Computed values

At the SevenNet-0 (machine-learned potential) level, Li4CaCdGe2 (R-3m) (-1% biaxial strain in the (0001) plane) shows an E$_{strain}$ of 0.820 meV/atom and a mean biaxial stress (tension positive) of -0.713 GPa.
According to DFT-LDA, Cu$_5$NiSn$_2$ (Pmm2) (uniaxial strain ε = -1.2% along [001]) (remark: doubtful) has an E$_{strain}$ of 0.603 meV/atom.
According to PET-OMAD-S (machine-learned potential), V$_2$O$_5$ (Pmmn) (uniaxial strain ε = +1% along [100]) (remark: doubtful: it relaxed to a cell whose proportions differ from the given one's by over 8%) has an E$_{strain}$ of 0.574 meV/atom and a tension-positive uniaxial stress of 1.510 GPa.
At the PET-MAD-S 1.6 (machine-learned potential) level, Ta2NbN3 (P-62m) (+4.5% shear strain between [1-100] and [11-20]) shows an E$_{strain}$ of 10.75 meV/atom and a shear stress component of 6.545 GPa.
According to PET-OMat-S (machine-learned potential), MnFePtCo (P4mm) (+2.4% biaxial strain in the (100) plane, other dimensions held) has an E$_{strain}$ of 17.39 meV/atom and a mean biaxial stress (tension positive) of 8.682 GPa.
According to PET-MAD-S 1.6 (machine-learned potential), ordered Sn$_{0.5}$Ge$_{0.1}$Si$_{0.4}$ (R3m) ((11-20) biaxial strain, ε = +2%) has an E$_{strain}$ of 6.960 meV/atom and a mean biaxial stress (tension positive) of 2.011 GPa.
At the GGA-PBEsol level, ordered In$_{0.5}$Al$_{0.5}$N (Cm) ((100) biaxial strain, ε = -1.2%) shows an E$_{strain}$ of 4.170 meV/atom and a mean biaxial stress (tension positive) of -4.044 GPa.
At the DFT-LDA level, Ga$_3$AsSb$_2$ (I-4m2) ((001) biaxial strain, ε = -1.5%) (remark: doubtful) shows an E$_{strain}$ of 3.789 meV/atom.
According to PET-MAD-S 1.6+D3(BJ) (machine-learned potential), Sb$_2$SSeI$_2$ (Pmn2$_1$) ((001) biaxial strain, ε = -2%) has an E$_{strain}$ of 3.184 meV/atom and a mean biaxial stress (tension positive) of -0.836 GPa.
At the SevenNet-0 (machine-learned potential) level, Mg4SSe3 (Pm) (-2.4% uniaxial strain along [001]) shows an E$_{strain}$ of 2.283 meV/atom and a tension-positive uniaxial stress of -1.143 GPa.
At the DFT-LDA level, BN (Fmm2) (uniaxial strain ε = -3% along [010]) shows an E$_{strain}$ of 1.245 meV/atom, a tension-positive uniaxial stress of -1.131 GPa and a directionally averaged hole effective mass (harmonic mean) of 0.889 m_e.
At the DFT-LDA level, Nb3Sb (Pm-3n) (-3.6% biaxial strain in the (001) plane, other dimensions held) shows an E$_{strain}$ of 75.14 meV/atom and a mean biaxial stress (tension positive) of -20.79 GPa.
At the MACE-MPA-0 (machine-learned potential) level, HfZrTiSiO$_8$ (I-4m2) ((110) biaxial strain, ε = +2%) shows an E$_{strain}$ of 8.073 meV/atom and a mean biaxial stress (tension positive) of 5.408 GPa.
At the SevenNet-l3i5 (machine-learned potential) level, InGaCuO$_4$ (R3m) (uniaxial strain ε = +2% along [0001]) shows an E$_{strain}$ of 0.819 meV/atom and a tension-positive uniaxial stress of 1.075 GPa.
According to PBE+D3(BJ), ordered MoS$_{1.5}$Te$_{0.5}$ (P-6m2) (under biaxial strain of +2% in the (0001) plane, other dimensions fixed) has an E$_{strain}$ of 10.64 meV/atom and a mean biaxial stress (tension positive) of 4.643 GPa.
At the Stillinger-Weber (force field) level, Cd$_5$HgS$_6$ (P3m1) (strained +1.12% in shear between [0001] and [11-20]) shows an E$_{strain}$ of 0.346 meV/atom and a shear stress component of 0.400 GPa.